{"formula": "interstitial H in the coincidence interface of NiSi2(111), terminated by Si, with TiN(111), terminated by N", "case": "solute coverage 1 atom per 0.88 nm², 7:12 coincidence cell, 10.9° rotation, TiN strained -2.8% and -2.8%", "xc": "r2SCAN meta-GGA", "remark": "not checked against measurements; an idealized interface, with no sites tried inside the TiN", "E_seg,min (bulk interstitial reference in NiSi2, negative = bound) [eV]": -1.77}